Simulation summary

With r2SCAN meta-GGA, we obtain for Pd₂Al₃ (101̄0) (#164) (D513 structure, 18.2 Å slab, cut between atomic planes 1.22 Å apart, with Al outermost on one side and Pd and Al on the other, reconstructed in a cell of 5.16 × 8.43 Å, on the side cut with Pd and Al outermost, for the Al atom 0.14 Å below the outermost atom) a QTAIM atomic charge of 1.49 e and a minimum Al-Pd distance of 2.51 angstrom.

Calculations on gallium phosphide (111) (#216) (18.9 Å thick slab, stepped cut, 7.71 × 7.71 Å surface cell, γ = 60°, Ga atom 2.48 Å below the topmost atom on one of the two faces) with r2SCAN meta-GGA (remark: may depend on the slab's thickness) yield a QTAIM atomic charge of 0.87 e and a minimum Ga-P distance of 2.369 angstrom.